With r2SCAN meta-GGA, we obtain for V_In–H_i in CuAu-type InGaAs2 (atomically ordered alloy, global-minimum geometry for each charge state q) (remark: one charge would lose its carrier to a band; not checked against measurements) a charge-state transition level (-/2-) referenced to the VBM of 0.30 eV, a pressure dependence of the (-1/-2) level above EV, d(ET − EV)/dP of 2 meV/GPa and a pressure coefficient of the energy separation from the (-1/-2) level up to the CBM of 94 meV/GPa.
Calculations on Ga_Al in alpha-Al2O3 with r2SCAN with HSE06 band edges (remark: the host's gap may be too narrow) yield a charge-state transition level (0/2-) referenced to the VBM of 7.59 eV and a charge-state transition level (0/2-) under the CBM of 0.52 eV.
Calculations on a vacancy of Si next to interstitial Cl in diamond cubic Si in Fd-3m (in its lowest form at each charge) with DD-r2SCAN (remark: the spin is unsure) yield a charge-state transition level (2+/+) referenced to the VBM of 0.08 eV, a pressure dependence of the (+2/+1) level above EV, d(ET − EV)/dP of -2 meV/GPa and a pressure coefficient of the energy separation from the (+2/+1) level up to the CBM of -15 meV/GPa.
With r2SCAN+rVV10, we obtain for freestanding monolayer 2H-WSe2 with N2 at the Se site (remark: the same atoms are lower as another defect; such values missed their lab check) a charge-state transition level (+/0) referenced to the VBM of 0.06 eV, a charge-state transition level (+/0) under the CBM of 1.64 eV, an ε(+1/0) vs. vacuum of -5.29 eV, a charge-state transition level (0/-) referenced to the VBM of 1.84 eV, a charge-state transition level (0/-) under the CBM of -0.14 eV and an ε(0/-1) vs. vacuum of -3.50 eV.
With DD-RSH-CAM, we obtain for Pd_C in 4H-SiC (site 2b, first coordination shell 4 × Si, average site–Si distance 1.88 Å) (remark: less sure for a partly filled d or f shell) a charge-state transition level (2+/+) referenced to the VBM of 1.83 eV, a charge-state transition level (2+/+) under the CBM of 1.50 eV, a charge-state transition level (+/0) referenced to the VBM of 2.27 eV, a charge-state transition level (+/0) under the CBM of 1.07 eV, a charge-state transition level (0/-) referenced to the VBM of 3.16 eV and a charge-state transition level (0/-) under the CBM of 0.18 eV.
With HSE06 hybrid DFT, we obtain for interstitial C in α-quartz SiO2 in P3221 (net spin 1 μB at charge -1 and 0 μB at charge -2) a charge-state transition level (-/2-) referenced to the VBM of 6.88 eV and a charge-state transition level (-/2-) under the CBM of 0.94 eV.
Calculations on Fe_i in B4C in Cm with HSE06 hybrid DFT (remark: a lower state may be missing; less sure for a partly filled d or f shell; the host's gap may be too narrow; this method missed its lab check) yield a charge-state transition level (2+/+) referenced to the VBM of 0.50 eV, a charge-state transition level (2+/+) under the CBM of 3.29 eV, a charge-state transition level (+/0) referenced to the VBM of 1.99 eV, a charge-state transition level (+/0) under the CBM of 1.81 eV, a charge-state transition level (0/-) referenced to the VBM of 3.01 eV and a charge-state transition level (0/-) under the CBM of 0.79 eV.
With G0W0 from r2SCAN + r2SCAN relaxation energies, we obtain for C_i in ferroelectric orthorhombic HfO2 (remark: a lower state may be missing; the host's gap may be too narrow; not converged with the cell's size; not checked against measurements) a charge-state transition level (0/-) referenced to the VBM of 3.86 eV and a charge-state transition level (-/2-) referenced to the VBM of 3.96 eV.
Calculations on Cr_i in tetragonal PbTiO3 with r2SCAN with HSE06 band edges (remark: a lower state may be missing; less sure for a partly filled d or f shell; a charge may not be stable; an unsure finite-size correction; the host's gap is unsure) yield a charge-state transition level (5+/4+) referenced to the VBM of 0.14 eV, a charge-state transition level (5+/4+) under the CBM of 2.92 eV, a charge-state transition level (4+/3+) referenced to the VBM of 0.24 eV and a charge-state transition level (4+/3+) under the CBM of 2.81 eV.
Calculations on an adatom of B on free-standing monolayer 2H-WS2 with r2SCAN+rVV10 + SOC (remark: the same atoms are lower as another defect; such values missed their lab check) yield a charge-state transition level (+/0) referenced to the VBM of 0.84 eV, a charge-state transition level (+/0) under the CBM of 0.87 eV, an ε(+1/0) vs. vacuum of -4.88 eV, a charge-state transition level (0/-) referenced to the VBM of 1.67 eV, a charge-state transition level (0/-) under the CBM of 0.04 eV and an ε(0/-1) vs. vacuum of -4.05 eV.
With HSE06 hybrid DFT, we obtain for Cr_i in monoclinic ZrO2 in P21/c (remark: a lower state may be missing; less sure for a partly filled d or f shell; the host's gap may be too narrow; this method missed its lab check) a charge-state transition level (4+/3+) referenced to the VBM of 0.80 eV, a charge-state transition level (4+/3+) under the CBM of 4.47 eV, a charge-state transition level (3+/2+) referenced to the VBM of 2.24 eV, a charge-state transition level (3+/2+) under the CBM of 3.02 eV, a charge-state transition level (2+/+) referenced to the VBM of 3.79 eV and a charge-state transition level (2+/+) under the CBM of 1.48 eV.
Calculations on Mn_Mo with an adjacent Se vacancy in freestanding single-layer 2H-MoSe2 with rev-vdW-DF2 (remark: its spin or shape changed in this method; such values missed their lab check) yield a charge-state transition level (+/0) referenced to the VBM of -0.18 eV, a charge-state transition level (+/0) under the CBM of 1.68 eV, an ε(+1/0) vs. vacuum of -5.72 eV, a charge-state transition level (0/-) referenced to the VBM of 1.18 eV, a charge-state transition level (0/-) under the CBM of 0.31 eV and an ε(0/-1) vs. vacuum of -4.35 eV.
Calculations on Ir_Si in zinc-blende GeSi in F-43m with DD-RSH-CAM (remark: spin-orbit coupling matters here, and is left out; less sure for a partly filled d or f shell) yield a charge-state transition level (+/0) referenced to the VBM of 0.42 eV, a charge-state transition level (+/0) under the CBM of 0.59 eV, a charge-state transition level (0/-) referenced to the VBM of 0.78 eV and a charge-state transition level (0/-) under the CBM of 0.23 eV.
Calculations on Ca_Al in w-AlN (global-minimum configuration found for each charge state) with DD-r2SCAN (remark: not checked against measurements) yield a charge-state transition level (+/0) referenced to the VBM of 1.01 eV, a pressure dependence of the (+1/0) level above EV, d(ET − EV)/dP of -1 meV/GPa and a pressure coefficient of the energy separation from the (+1/0) level up to the CBM of 45 meV/GPa.
Calculations on S on Ge's site in free-standing monolayer GeS (puckered) with r2SCAN+rVV10 + SOC (remark: the same atoms are lower as another defect; one charge is never the lowest in HSE06 (negative U); such values missed their lab check) yield a charge-state transition level (0/-) referenced to the VBM of 1.32 eV, a charge-state transition level (0/-) under the CBM of 0.63 eV and an ε(0/-1) vs. vacuum of -4.01 eV.
Calculations on an adatom of Cl on free-standing monolayer SnSe (puckered) with HSE06 hybrid DFT (remark: one charge is never the lowest in HSE06 (negative U); such values missed their lab check) yield a charge-state transition level (+/0) referenced to the VBM of 0.48 eV, a charge-state transition level (+/0) under the CBM of 1.12 eV, an ε(+1/0) vs. vacuum of -4.29 eV, a charge-state transition level (0/-) referenced to the VBM of 0.38 eV, a charge-state transition level (0/-) under the CBM of 1.22 eV and an ε(0/-1) vs. vacuum of -4.39 eV.